Calculated properties

Q: What does r2SCAN meta-GGA give for PbIn2Ti3Hf4B6N2 in P3m1?
A: The ΔE_f is -1.01 eV atom⁻¹.

Task: estimate the r2SCAN+rVV10 result for Sc2Te3 in R-3m.
Answer: ΔE_f -1.38 eV atom⁻¹

Q: What does r2SCAN+rVV10 give for ordered In0.5Ga0.5As in Pmn2_1?
A: The ΔE_f is -0.37 eV atom⁻¹.

Task: estimate the HSE06 hybrid DFT result for AuGe7V16O48 in P1.
Answer: ΔE_f -2.17 eV atom⁻¹